DFT results

Calculations on Mg3 O12 Si2 Sn2 Zn1 [P1] with r²SCAN yield a volume of 11.1 Å³ per atom.